Simulation summary

When B3 Nd1 O6 (C2/c) is calculated with PBEsol (remark: with a line 94% as strong at 356 cm⁻¹), the strongest Raman line above 50 cm⁻¹ is 1410 cm⁻¹.